Simulation summary

Task: estimate the r2SCAN meta-GGA result for HoZrPt6 (space group No. 225).
Answer: bulk modulus 218 GPa

Task: estimate the r2SCAN meta-GGA result for Mn4Rh2As3 (space group Amm2).
Answer: bulk modulus 112 GPa